First-principles data

When Ca3Pd in Cmcm (wavelength: 633, thickness: 10) is calculated with DFT (PBEsol), the lowest plasma energy ħω_p over all polarisations is 2.11 eV, the reflectivity at 633 nm is 68 %, the negative of the ratio of the real to the imaginary part of the permittivity at 633 nm is 1.15, the CIELAB L* is 84, the red–green coordinate a* is -4 and the CIELAB b* is 17.
We ran DFT (r2SCAN) on NaAsSe2 in C2/c and found that its formation enthalpy is -0.6 eV atom⁻¹.